{"compound": "gas-phase dissociative electron attachment e⁻ + AlMe2(O2CH) → AlMe2⁻ + O2CH", "method": "PBE0-D3(BJ)//ωB97X-D3(BJ)", "remark": "not checked against measurements", "thermochemical threshold E_th(0 K) [eV]": 4.97}
{"compound": "electron-attachment-induced H₂O loss from gas-phase YCl₃(OH₂) giving YCl₃⁻", "method": "B2GP-PLYP-D3(BJ)//ωB97X-D3(BJ)", "remark": "not checked against measurements", "thermochemical threshold E_th(0 K) [eV]": -0.31}
{"compound": "dissociative electron attachment to gas-phase GeOBr yielding O⁻ and GeBr", "method": "ωB97M-V//ωB97X-D3(BJ)", "remark": "not checked against measurements", "thermochemical threshold E_th(0 K) [eV]": 2.50}
{"compound": "gas-phase dissociative ionization e⁻ + BH2(OtBu) → BH2 + OtBu⁺ (rearranged) + 2 e⁻", "method": "PBE0-D3(BJ)//ωB97X-D3(BJ)", "remark": "not checked against measurements", "thermochemical threshold E_th(0 K) [eV]": 11.74}
{"compound": "gas-phase ion-pair formation e⁻ + RuMeF2 → RuMeF⁺ + F⁻ + e⁻", "method": "ωB97M-V//ωB97X-D3(BJ)", "remark": "not checked against measurements", "thermochemical threshold E_th(0 K) [eV]": 9.76}
{"compound": "the gas-phase dissociative electron attachment e⁻ + GaCl(OEt) → GaCl⁻ + OEt", "method": "r2SCAN-D4//ωB97X-D3(BJ)", "remark": "not checked against measurements; a structure keeps a stray imaginary mode", "thermochemical threshold E_th(0 K) [eV]": 1.18}
{"compound": "gas-phase dissociative ionization e⁻ + Ga(NEt2) → Ga⁺ + NEt2 + 2 e⁻", "method": "PBE0-D3(BJ)//ωB97X-D3(BJ)", "remark": "not checked against measurements", "thermochemical threshold E_th(0 K) [eV]": 9.02}
{"compound": "the gas-phase dissociative ionization e⁻ + SiCpMe2 → SiMe2 + Cp⁺ + 2 e⁻", "method": "CCSD(T)//ωB97X-D3(BJ)", "remark": "not checked against measurements", "thermochemical threshold E_th(0 K) [eV]": 10.42}